{"formula": "a-InGaZnO (In:Ga:Zn = 1:3:6)", "case": "Zn atom (neighbours O at 1.94, 2.04, 2.06 and 2.16 Å; nearest metal Ga at 3.02 Å; 4.23 Å from the defect) at an O vacancy (charge +1; the missing O was bonded to 1 Ga and 2 Zn; nearest metals Ga at 1.6 Å, Zn at 1.7 Å, Zn at 2.6 Å, Ga at 3.0 Å and Zn at 3.7 Å)", "xc": "LAK on r²SCAN geometries", "remark": "a learned potential made the glass; this form is never the stable one in HSE06", "site-projected s spin magnetisation (PAW sphere) [electrons]": 0.001, "n_p↑ − n_p↓ within the atomic PAW sphere [electrons]": 0.000, "l = 2 spin population in the atom's PAW augmentation sphere [electrons]": 0.002}